First-principles data

According to r2SCAN, Sn6SiO8 (space group F-43m) (remark: without LO-TO splitting) has a highest phonon wavenumber at q = 0 (without LO–TO splitting) of 832 1/cm.
At the HSE06 level, HfTi2PtS8 (space group C2/m) shows a formation energy per atom of -1.2 eV/atom.
According to HISS, In2CdPt9 (space group P-3m1, trigonal) has a theoretical electronic band gap of 0.0 eV.
At the PET-OMAD-S (machine-learned potential) level, In6SeS3 (space group Pm, monoclinic) shows an incompressibility of 40 GPa.
At the r2SCAN level, SnCdS2 (space group C2/m, monoclinic) (on the lattice of PbSnS2) shows a mean distance to the closest neighbouring atom of 2.777 angstrom and an average Cd-site bond length (6 nearest neighbors) of 2.898 angstrom.
At the PBEsol level, ZnPbSe2 (space group P6_3mc, hexagonal) shows a one-third of the trace of the high-frequency dielectric tensor of 8.766 and a long-wavelength refractive index n∞ averaged over polarisation directions of 2.961.
At the HSE06 level, TaMoInC (space group P-6m2) shows a density of electronic states g(E) within roughly 0.2 eV on either side of the Fermi level of 0.368 states/eV per atom, an arithmetic mean of the Voigt and Reuss shear moduli of 97.87 GPa, an E_VRH of 248.7 GPa, an elastic stiffness constant C11 of 300.9 GPa, an elastic stiffness constant C12 of 86.00 GPa and an elastic stiffness constant C13 of 141.4 GPa.
At the PBEsol level, Sr6AsN (space group C2/m, monoclinic) (-1% uniaxial strain along [100]) shows a density of electronic states g(E) within roughly 0.2 eV on either side of the Fermi level of 0.829 states/eV per atom, an energy difference ΔE with respect to the unstrained lattice of 0.511 meV/atom and a uniaxial normal stress (compression negative) of -0.334 GPa.